DFT results

At the DFT-r2SCAN level, Hf4N5 (space group I4/m) shows a density of 11.53 g/cm^3, an energy above the convex hull of competing phases of 32 meV/atom, a cohesive energy E_c of 7.34 eV/atom and an electronic density of states at the Fermi level N(E_F) of 0.16 per eV per atom.

According to DFT-HSE06, B4As3P (space group Pmn21) has a maximum directional lattice thermal conductivity κ_lat at room temperature (BTE with HSE06 force constants) of 308.68 W m⁻¹ K⁻¹.

At the DFT-HSE06 level, TlAu2InTe4 (space group I222) shows a calculated minimum direct energy gap of 0.99 eV.

At the DFT-HSE06 level, Be3SiP2Se2 (space group P-4m2) shows a HSE06 conduction-band complexity factor of 2.2, a minimum eigenvalue of the electron effective mass tensor at the HSE06 level of 0.25 m_0, a m_e* (HSE06, heaviest direction) of 6.47 m_0, a HSE06 minimum direct CB1–CB2 splitting near the CBM of 0.55 eV, an assured electron complexity factor (HSE06) of 2.2 and an assured conduction-band density of states effective mass at the HSE06 level of 0.61 m_0.

At the DFT-r2SCAN level, MgAl2SiAs4 (space group P-42m) (temperature: 300) shows a c-axis phonon thermal conductivity κ_ph at room temperature (Boltzmann transport equation, r²SCAN meta-GGA) of 40.30 W m⁻¹ K⁻¹.

According to DFT-r2SCAN, Fr2Cs2Se (space group R-3m) has a cell volume per atom of 75.5 Å³/atom.

At the DFT-r2SCAN level, the (100) surface plane of CaY3O2N2 (space group P4/mmm) shows a specific surface energy of 1.06 J/m^2.

At the DFT-r2SCAN level, the (110) surface plane of Co7Ni8Ga (space group P4/mmm) shows a specific surface energy of 2.41 J/m^2.